Calculated properties

Q: What does r2SCAN give for Y2TiPt3Ge4 (space group P-4m2)?
A: The average interband dielectric loss factor ε″ over the 800–2500 nm band is 32.

Q: What does r2SCAN give for rhombohedral Hf8C4N (space group R-3m, rhombohedral)?
A: The average interband dielectric loss factor ε″ over the 800–2500 nm band is 33.

Task: estimate the r2SCAN+rVV10 result for YScSb2 (space group P4/mmm).
Answer: average interband dielectric loss factor ε″ over the 800–2500 nm band 11

Task: estimate the r2SCAN result for monoclinic Sr2PdZnN (space group P2_1/m, monoclinic).
Answer: average interband dielectric loss factor ε″ over the 800–2500 nm band 4.8